Relaxed structures from a DFT study of Si on P's site at the In core of the 90° Shockley partial in InP (F-43m)

They can include metastable forms and reference structures, such as a clean host or a free molecule. Learned potentials proposed many of the starting structures, and made any amorphous part.

The defect in the dipole's cell (In288P287Si, charge -1), relaxed in r2SCAN:
576
Lattice="20.4103 -20.5032 0.021 22.9027 20.5032 -0.0398 0 0 16.707" pbc="T T T"
P 21.208 -17.519 0.028
In 23.608 -16.654 0.04
P 16.277 -14.1 0.02
P 23.501 -14.092 0.018
In 18.698 -13.241 0.019
P 11.418 -10.664 0.034
P 18.674 -10.68 0.006
In 30.703 -6.427 0.014
In 9.034 -6.228 0.04
P 30.783 -3.859 0.001
P 37.697 -3.932 0.002
In 3.982 -2.963 0.036
In 1.1 0.43 0.026
P 36.869 2.935 0.002
P 7.855 3.088 0.024
In 39.287 3.847 -0.014
P 17.401 6.378 -0.018
P 24.598 6.437 -0.012
P 31.877 6.369 0.045
In 19.791 7.249 -0.02
In 27.02 7.296 0
In 34.303 7.259 0.003
P 19.829 9.808 -0.004
P 27.075 9.861 -0.001
In 15.041 10.622 0.022
In 22.225 10.686 -0.011
In 29.498 10.747 0.016
P 22.187 13.246 -0.011
P 29.512 13.32 0.003
In 17.395 14.022 -0.005
In 24.594 14.111 -0.01
P 24.468 16.667 -0.019
In 19.643 17.492 -0.022
P 9.061 -3.645 0.071
P 3.516 -0.432 0.105
In 31.858 3.791 0.115
P 15.009 13.173 0.081
In 33.186 -3.087 0.286
In 8.366 0.577 0.458
P 33.931 -0.616 0.904
In 10.967 0.593 1.663
P 36.001 -0.629 1.752
P 12.812 -3.819 2.019
In 15.275 -2.963 2.045
P 30.05 -0.489 1.999
P 15.723 -0.436 1.985
P 22.941 -0.423 2.038
In 18.138 0.409 2.035
In 25.379 0.456 1.977
P 18.454 2.962 2.046
P 25.696 3.003 2.05
P 11.342 3.108 2.042
In 13.741 3.852 2.011
In 9.043 7.305 2.036
P 17.613 -17.513 2.106
In 20.024 -16.65 2.117
P 19.907 -14.096 2.106
P 27.052 -14.009 2.099
In 15.029 -13.275 2.11
In 22.314 -13.239 2.106
P 15.04 -10.7 2.103
P 22.283 -10.681 2.089
P 29.438 -10.655 2.075
In 31.855 -9.898 2.078
In 17.465 -9.83 2.097
In 24.679 -9.81 2.089
In 10.213 -9.749 2.124
P 31.846 -7.357 2.084
P 17.524 -7.265 2.087
P 24.721 -7.254 2.075
P 10.242 -7.166 2.124
In 12.704 -6.361 2.068
In 19.947 -6.404 2.079
In 27.119 -6.41 2.075
P 27.23 -3.851 2.062
P 5.246 -3.803 2.126
P 20.105 -3.845 2.07
In 36.517 -3.143 2.104
In 22.523 -2.964 2.06
In 29.626 -3.031 2.086
In 40.843 0.442 2.06
P 4.353 2.988 2.117
In 35.539 3.723 2.089
In 20.853 3.842 2.053
In 28.15 3.837 2.067
In 6.703 3.953 2.088
P 35.502 6.318 2.079
P 13.819 6.411 2.054
P 20.982 6.401 2.07
P 28.235 6.404 2.081
In 16.213 7.231 2.068
In 23.383 7.279 2.074
In 30.669 7.254 2.135
P 16.237 9.784 2.101
P 23.432 9.839 2.08
P 30.704 9.835 2.104
In 18.625 10.648 2.084
In 25.845 10.706 2.084
P 18.585 13.204 2.092
P 25.822 13.266 2.08
In 20.971 14.081 2.079
In 28.241 14.146 2.084
P 20.841 16.639 2.067
In 23.23 17.513 2.067
P 22.835 20.059 2.078
In 34.228 -6.543 2.216
In 7.673 -2.867 2.158
In 4.659 0.43 2.222
P 33.026 2.891 2.253
P 34.169 -4.004 2.405
P 7.046 -0.388 2.423
In 32.352 0.422 2.648
P 12.112 -0.38 3.828
In 28.829 0.437 4.032
In 37.082 0.423 4.005
P 23.692 -3.84 4.146
In 26.093 -2.975 4.147
In 11.617 -2.877 4.093
P 26.444 -0.429 4.113
P 39.56 -0.443 4.079
In 14.539 0.407 4.072
In 21.734 0.437 4.129
P 14.882 2.963 4.103
P 22.055 2.987 4.135
In 17.275 3.816 4.134
In 39.282 3.831 4.148
In 24.476 3.86 4.137
In 10.21 3.985 4.135
P 10.226 6.522 4.135
In 12.642 7.267 4.138
In 19.64 17.521 4.144
P 21.202 -17.518 4.213
In 23.601 -16.654 4.224
P 16.273 -14.114 4.193
P 23.491 -14.098 4.202
In 18.694 -13.253 4.192
In 25.88 -13.224 4.206
P 11.418 -10.677 4.204
P 18.679 -10.694 4.179
P 25.844 -10.674 4.183
In 28.243 -9.855 4.168
In 13.844 -9.796 4.193
In 21.09 -9.831 4.178
P 21.145 -7.273 4.161
P 28.249 -7.313 4.166
P 13.887 -7.225 4.184
In 30.664 -6.588 4.179
In 16.324 -6.372 4.173
In 23.546 -6.396 4.162
In 9.032 -6.226 4.213
P 30.647 -4.063 4.158
P 37.704 -3.909 4.207
P 16.451 -3.81 4.171
P 9.051 -3.625 4.233
In 3.95 -2.982 4.205
In 18.905 -2.972 4.154
P 19.291 -0.43 4.152
In 1.079 0.432 4.214
P 29.347 2.957 4.178
P 36.84 2.967 4.16
P 7.831 3.124 4.181
P 17.386 6.377 4.16
P 24.6 6.422 4.155
P 31.871 6.359 4.248
In 19.78 7.24 4.158
In 34.304 7.241 4.173
In 27.021 7.287 4.165
P 12.638 9.814 4.158
P 19.82 9.798 4.169
P 27.075 9.855 4.169
In 15.045 10.602 4.197
In 22.216 10.675 4.168
In 29.498 10.743 4.185
P 22.175 13.232 4.167
P 29.509 13.321 4.173
In 17.394 14.037 4.185
In 24.579 14.095 4.165
P 24.443 16.648 4.158
P 3.459 -0.455 4.279
In 31.841 3.78 4.335
P 15.027 13.144 4.257
In 32.934 -3.122 4.484
In 8.251 0.59 4.473
P 32.26 -0.632 5.121
In 10.75 0.586 5.723
P 30.181 -0.623 5.94
P 17.543 -7.264 6.244
In 19.961 -6.405 6.247
P 27.196 -3.882 6.246
P 20.118 -3.849 6.227
In 29.589 -3.117 6.23
In 22.533 -2.968 6.234
P 36.126 -0.503 6.154
P 22.927 -0.426 6.211
In 18.056 0.423 6.237
In 40.799 0.423 6.184
In 25.337 0.47 6.219
P 11.385 3.043 6.18
P 18.459 2.969 6.223
P 25.671 3.013 6.236
In 20.864 3.837 6.225
In 13.779 3.852 6.208
In 28.113 3.864 6.238
P 13.815 6.411 6.222
P 20.985 6.399 6.243
In 9.043 7.302 6.236
In 23.388 7.269 6.243
P 20.836 16.65 6.237
In 23.229 17.52 6.246
P 17.587 -17.528 6.283
In 20.004 -16.665 6.298
P 19.894 -14.109 6.286
P 27.064 -14.054 6.3
In 15.072 -13.239 6.285
In 22.301 -13.25 6.29
P 15.062 -10.678 6.273
P 22.276 -10.691 6.27
P 29.438 -10.655 6.262
In 31.852 -9.884 6.274
In 10.217 -9.759 6.293
In 17.484 -9.822 6.265
In 24.67 -9.817 6.269
P 24.71 -7.264 6.254
P 31.846 -7.339 6.289
P 10.232 -7.174 6.296
In 27.11 -6.436 6.255
In 12.675 -6.296 6.264
P 5.2 -3.839 6.29
P 12.736 -3.712 6.266
In 36.512 -3.052 6.281
In 7.611 -2.909 6.308
In 15.24 -2.912 6.265
P 15.582 -0.366 6.287
P 4.358 2.986 6.297
In 35.63 3.844 6.29
In 6.732 3.894 6.301
P 28.223 6.423 6.261
P 35.55 6.403 6.265
In 16.212 7.234 6.253
In 30.655 7.275 6.312
P 16.235 9.787 6.286
P 23.428 9.829 6.254
P 30.698 9.847 6.28
In 18.627 10.642 6.258
In 25.84 10.688 6.257
P 18.593 13.195 6.265
P 25.803 13.246 6.254
In 20.973 14.091 6.253
In 28.219 14.113 6.256
P 22.82 20.065 6.26
In 34.238 -6.534 6.36
In 4.589 0.426 6.371
P 33.209 2.94 6.436
P 34.193 -3.988 6.483
P 6.949 -0.434 6.455
In 33.843 0.464 6.827
P 10.53 -0.455 8.072
P 26.643 -0.417 8.228
In 29.127 0.447 8.177
In 37.356 0.401 8.194
In 28.266 -9.8 8.346
P 21.149 -7.266 8.337
P 13.901 -7.234 8.324
P 28.3 -7.246 8.348
In 16.34 -6.398 8.329
In 23.55 -6.386 8.34
P 16.492 -3.845 8.3
P 23.706 -3.826 8.322
In 18.932 -2.983 8.314
In 11.279 -2.912 8.275
In 26.108 -2.945 8.326
P 39.741 -0.457 8.324
P 19.343 -0.447 8.266
In 21.747 0.445 8.285
P 22.056 2.994 8.318
P 29.382 2.988 8.305
P 14.986 3.109 8.307
In 39.287 3.838 8.346
In 10.276 3.906 8.288
In 17.36 3.898 8.318
In 24.472 3.873 8.325
P 17.432 6.443 8.34
P 24.59 6.427 8.339
P 10.237 6.456 8.305
In 12.643 7.247 8.315
In 19.822 7.283 8.336
P 12.643 9.791 8.33
In 22.235 10.698 8.343
P 22.188 13.255 8.344
In 17.395 14.022 8.35
In 24.594 14.112 8.345
P 24.463 16.667 8.337
In 19.646 17.491 8.337
P 21.208 -17.524 8.387
In 23.607 -16.658 8.403
P 16.279 -14.111 8.375
P 23.5 -14.097 8.379
In 18.698 -13.248 8.375
In 25.884 -13.199 8.374
P 11.416 -10.663 8.388
P 18.681 -10.69 8.355
P 25.866 -10.645 8.357
In 13.845 -9.802 8.356
In 21.091 -9.826 8.356
In 8.956 -6.357 8.392
In 30.705 -6.43 8.367
P 30.783 -3.861 8.355
P 37.699 -3.932 8.358
P 8.854 -3.806 8.407
In 3.975 -2.967 8.393
In 1.106 0.425 8.411
P 36.867 2.933 8.36
P 7.918 2.988 8.366
P 31.876 6.369 8.398
In 27.011 7.276 8.353
In 34.302 7.258 8.357
P 19.839 9.834 8.35
P 27.051 9.835 8.352
In 15.039 10.621 8.375
In 29.472 10.696 8.371
P 15.008 13.172 8.435
P 29.443 13.256 8.355
P 3.531 -0.434 8.513
In 8.163 0.411 8.511
In 14.517 0.591 8.453
In 31.858 3.791 8.468
In 33.186 -3.09 8.64
P 33.925 -0.618 9.261
In 12.058 0.606 9.777
P 35.993 -0.632 10.11
P 12.772 -3.724 10.279
In 25.398 0.46 10.312
P 27.074 -14.063 10.444
P 15.045 -10.712 10.438
P 22.283 -10.682 10.445
P 29.439 -10.662 10.425
In 31.854 -9.9 10.434
In 17.468 -9.839 10.44
In 24.677 -9.804 10.44
P 31.844 -7.359 10.439
P 17.536 -7.278 10.418
P 24.719 -7.249 10.429
In 19.954 -6.409 10.421
In 27.117 -6.403 10.43
In 12.687 -6.3 10.384
P 20.121 -3.85 10.402
P 27.228 -3.844 10.417
In 22.534 -2.959 10.404
In 29.625 -3.029 10.439
In 15.295 -2.933 10.37
P 30.043 -0.486 10.351
P 15.911 -0.443 10.352
P 22.968 -0.42 10.351
In 18.28 0.421 10.398
In 40.865 0.442 10.432
P 11.415 3.045 10.366
P 18.494 2.981 10.407
P 25.702 3.008 10.401
In 35.535 3.722 10.444
In 28.155 3.839 10.42
In 6.756 3.886 10.438
In 13.779 3.934 10.385
In 20.884 3.856 10.415
P 35.499 6.318 10.434
P 20.999 6.414 10.425
P 28.238 6.406 10.436
P 13.833 6.472 10.421
In 9.049 7.299 10.383
In 16.236 7.259 10.432
In 23.398 7.289 10.431
P 23.438 9.849 10.435
In 18.635 10.662 10.442
In 25.849 10.713 10.441
P 18.593 13.216 10.448
P 25.823 13.273 10.438
In 20.98 14.09 10.438
P 20.852 16.647 10.427
In 23.245 17.517 10.432
P 17.621 -17.516 10.465
In 20.033 -16.654 10.478
P 19.908 -14.1 10.463
In 15.028 -13.283 10.457
In 22.313 -13.241 10.465
In 10.219 -9.749 10.485
P 10.24 -7.165 10.477
P 5.242 -3.797 10.491
In 36.516 -3.144 10.46
P 4.387 2.976 10.463
In 30.672 7.254 10.492
P 16.245 9.807 10.459
P 30.707 9.835 10.461
In 28.242 14.147 10.451
P 22.865 20.063 10.471
In 34.227 -6.545 10.571
In 7.672 -2.892 10.55
In 4.816 0.432 10.571
P 33.022 2.89 10.607
P 34.167 -4.005 10.761
P 7.277 -0.356 10.764
In 32.344 0.422 11.003
P 12.324 -0.387 12.141
In 11.693 -2.86 12.449
P 39.557 -0.442 12.433
In 14.736 0.374 12.444
In 28.823 0.439 12.386
In 37.081 0.426 12.357
P 16.272 -14.113 12.544
In 18.692 -13.25 12.545
In 25.888 -13.226 12.533
P 18.676 -10.691 12.531
P 25.845 -10.675 12.525
In 28.243 -9.852 12.516
In 13.846 -9.803 12.516
In 21.087 -9.827 12.53
P 21.141 -7.268 12.514
P 28.246 -7.31 12.518
P 13.895 -7.237 12.47
In 30.662 -6.586 12.533
In 16.334 -6.396 12.499
In 23.542 -6.389 12.514
P 30.643 -4.061 12.512
P 16.484 -3.843 12.466
P 23.688 -3.832 12.5
In 18.929 -2.979 12.485
In 26.09 -2.968 12.502
P 19.442 -0.455 12.48
P 26.436 -0.421 12.467
In 21.841 0.445 12.474
P 14.905 2.96 12.458
P 22.083 3 12.497
P 29.346 2.959 12.534
P 36.841 2.969 12.513
In 17.289 3.821 12.489
In 39.284 3.833 12.501
In 24.497 3.873 12.495
In 10.242 3.955 12.459
P 17.403 6.384 12.516
P 24.613 6.435 12.512
P 10.24 6.5 12.466
In 34.302 7.243 12.529
In 12.643 7.282 12.511
In 19.795 7.251 12.512
In 27.031 7.301 12.52
P 12.638 9.826 12.519
P 19.832 9.809 12.524
P 27.085 9.869 12.525
In 22.227 10.688 12.524
In 29.508 10.76 12.54
P 22.192 13.246 12.524
P 29.528 13.34 12.532
In 17.396 14.04 12.542
In 24.598 14.112 12.528
P 24.474 16.668 12.523
In 19.643 17.524 12.5
P 21.229 -17.522 12.565
In 23.63 -16.664 12.576
P 23.501 -14.105 12.551
P 11.419 -10.676 12.564
In 9.054 -6.202 12.575
P 37.706 -3.906 12.561
P 9.101 -3.598 12.603
In 3.985 -2.965 12.585
In 1.193 0.434 12.572
P 7.871 3.082 12.55
P 31.871 6.36 12.605
In 15.047 10.607 12.557
P 15.029 13.149 12.613
P 3.619 -0.42 12.654
In 31.84 3.781 12.69
In 32.93 -3.121 12.839
In 8.462 0.584 12.925
P 32.251 -0.63 13.478
In 11.007 0.56 14.12
P 30.172 -0.622 14.296
P 15.858 -0.464 14.548
P 36.119 -0.502 14.502
In 18.244 0.414 14.548
In 40.817 0.431 14.519
P 11.37 3.098 14.535
P 17.595 -17.521 14.632
In 20.016 -16.662 14.643
P 19.897 -14.105 14.637
P 27.067 -14.023 14.633
In 15.071 -13.232 14.634
In 22.306 -13.247 14.635
P 15.057 -10.671 14.614
P 22.273 -10.687 14.621
P 29.443 -10.653 14.606
In 31.853 -9.875 14.634
In 17.48 -9.819 14.617
In 24.669 -9.815 14.612
P 17.535 -7.261 14.596
P 24.705 -7.261 14.605
P 31.846 -7.332 14.645
In 12.715 -6.36 14.577
In 19.954 -6.402 14.601
In 27.106 -6.435 14.609
P 27.19 -3.881 14.602
P 12.834 -3.818 14.552
P 20.114 -3.845 14.583
In 29.584 -3.117 14.585
In 36.509 -3.05 14.633
In 15.301 -2.974 14.571
In 22.53 -2.963 14.592
P 22.946 -0.423 14.597
In 25.351 0.474 14.59
P 18.478 2.971 14.576
P 25.679 3.018 14.597
In 13.765 3.848 14.551
In 20.875 3.849 14.582
In 35.63 3.845 14.642
In 6.734 3.932 14.634
In 28.118 3.87 14.596
P 13.828 6.409 14.579
P 20.996 6.408 14.599
P 28.227 6.43 14.617
P 35.551 6.404 14.618
In 16.219 7.235 14.606
In 9.054 7.303 14.566
In 23.398 7.283 14.6
P 16.241 9.787 14.642
P 23.444 9.844 14.61
P 30.703 9.858 14.635
In 18.632 10.643 14.613
In 25.857 10.713 14.614
P 18.598 13.197 14.619
P 25.838 13.275 14.613
In 20.978 14.094 14.607
In 28.259 14.159 14.621
P 20.843 16.653 14.59
In 23.235 17.525 14.602
P 22.844 20.071 14.577
In 10.218 -9.745 14.652
P 10.251 -7.161 14.654
In 34.238 -6.53 14.715
P 5.28 -3.786 14.661
In 7.71 -2.833 14.716
P 4.38 2.983 14.651
In 30.658 7.285 14.669
P 34.192 -3.985 14.836
In 4.781 0.434 14.779
P 33.209 2.943 14.79
P 7.199 -0.333 14.988
In 33.838 0.467 15.18
Si 12.099 -0.347 16.294
In 29.125 0.446 16.539
In 37.357 0.403 16.535
In 11.616 -2.834 16.638
P 26.64 -0.419 16.602
In 14.535 0.393 16.558
P 14.9 2.958 16.641
In 10.226 3.956 16.643
In 25.881 -13.184 16.713
P 25.865 -10.633 16.703
In 13.852 -9.812 16.712
In 21.088 -9.821 16.709
In 28.27 -9.805 16.694
P 13.905 -7.253 16.683
P 21.14 -7.26 16.696
P 28.301 -7.249 16.698
In 16.339 -6.402 16.692
In 23.545 -6.388 16.696
P 16.493 -3.85 16.673
P 23.698 -3.827 16.683
In 18.929 -2.987 16.675
In 26.102 -2.948 16.684
P 39.741 -0.456 16.652
P 19.348 -0.45 16.672
In 21.75 0.444 16.672
P 22.057 2.995 16.677
P 29.382 2.988 16.661
In 17.28 3.817 16.662
In 24.473 3.88 16.683
P 10.235 6.498 16.654
In 12.65 7.247 16.668
P 12.648 9.793 16.685
